First-principles data

GGA-PBEsol run on LiSr3NbO6 [R-3c, No. 167], Pt on the Li site (PtLi), 1 in every 4 substituted finished: computed gap between filled and empty levels = 0.719 eV
r²SCAN+rVV10 run on PtSCl2 [P-1, No. 2] finished: bulk modulus = 23 GPa
HSE06 run on NaSi3Ge3 [Cmc21, No. 36] finished: volume = 20.3 Å³/atom
GGA-PBEsol run on AgAlTe₂ [I-42d, tetragonal], Be-on-Ag substitution, 1 in 10 (remark: doubtful) finished: substitution energy = 1.07 eV
HSEsol run on Fe11Si5 [Pm-3m, No. 221], Pt on the Fe site (PtFe) (next to 3 Fe and 5 Si), 1 in every 22 substituted finished: density of states within about 0.4 eV of the Fermi level = 0.365 states/eV per atom, spin polarisation near the Fermi level = -32.56 %, net spin moment of the cell = 50.6 μB, largest spin moment on one atom = 3.018 μB
N12-SX run on MgZnSSe [P63mc] finished: computed smallest direct gap = 3.186 eV
PET-OMat-S (machine-learned potential) run on Hf3AlN [Cmcm, No. 63], Pb on the Al site (PbAl), 1 in every 6 substituted finished: substitution energy = 1.08 eV
GGA-PBEsol run on Ti4NbCo5 [P4/mmm, No. 123] finished: volume = 12.8 Å³/atom
HSE06 run on paratellurite (TeO2), Ir on the Te site (IrTe), Ir doping level: 12.5% finished: net spin moment of the cell = 1 μB, largest spin moment on one atom = 0.590 μB
HSE06 run on Hf2VCN2 [P3m1, No. 156], (11-20) facet, 6.3 Å slab finished: density of states within about 0.2 eV of the Fermi level = 0.309 states/eV per atom
HSE06 run on La2Ag2O5 [C2/m, No. 12], (100) facet, 6.1 Å slab finished: density of states within about 0.2 eV of the Fermi level = 0.213 states/eV per atom
GGA-PBEsol run on PbO [P212121, No. 19], (001) facet, 13.0 Å slab finished: ionization energy = 4.64 eV
r²SCAN run on Fe3Al2Si3 [P-1, No. 2], Cu on the Al site (CuAl) (13-fold site), 1 in every 8 substituted (remark: doubtful: the moment doesn't fit the electron count, so bands are partly filled on this k-mesh) finished: net spin moment of the cell = 1.025 μB, largest spin moment on one atom = 0.922 μB
HSE06 run on Mg3BN3 [P4/mmm], In substituting for Mg (4-fold site), 1 in 24 finished: substitution energy = 2.81 eV
OFR2 run on Sc4TeSe3 [Pmmm, No. 47], neutral Se vacancy (VSe) (site 1 of 2), 32-atom supercell, referenced to the pure elements (remark: doubtful: it includes the strain energy of another functional's geometry) finished: formation energy = 3.96 eV
optB88-vdW run on LaRuNiGa2 [P4/nmm, No. 129], neutral Ga vacancy (VGa) (4-fold site), 30-atom supercell, referenced to the pure elements (remark: doubtful: it includes the strain energy of another functional's geometry) finished: formation energy = 1.60 eV
TPSS run on MgNiP [P63/mmc, No. 194], Se on the P site (SeP), 1 in every 8 substituted finished: density of states within about 0.4 eV of the Fermi level = 0.449 states/eV per atom
HSE06 run on Rh2Pd3 [R-3m, No. 166], (10-11) facet, 9.4 Å slab finished: work function = 4.95 eV
r²SCAN run on Nb2RhAl3 [P63/mmc, No. 194], (10-10) facet, 13.5 Å slab finished: density of states within about 0.2 eV of the Fermi level = 0.471 states/eV per atom
r²SCAN run on InGaAl2P2Sb2 [Cm, No. 8] finished: density = 4.373 g/cm³, mean distance to the nearest neighbour = 2.506 Å, lattice constant a = 15.46 Å, lattice constant b = 4.160 Å, lattice constant c = 7.235 Å, β of the conventional cell = 117.4 °
GAM run on Mg2Pb4S3Se3 [P1], Sb substituting for S (site 2 of 3), 1 in 6 (remark: doubtful: it includes the strain energy of another functional's geometry) finished: substitution energy = 2.30 eV
GGA-PBEsol run on BaMgAuZn [R3m, No. 160], (11-20) facet, 4.7 Å slab finished: density of states within about 0.2 eV of the Fermi level = 0.579 states/eV per atom
PBEsol+D3(BJ) run on CsLaSTe [R3m], neutral Cs vacancy, 28-atom cell (remark: doubtful) finished: net spin moment of the cell = 0.187 μB, largest spin moment on one atom = 0.012 μB
LDA run on Ti2WMoTe8 [P-6m2, No. 187], neutral Te-on-W antisite defect (TeW), 48-atom supercell, referenced to the pure elements (remark: doubtful: it includes the strain energy of another functional's geometry) finished: formation energy = 2.07 eV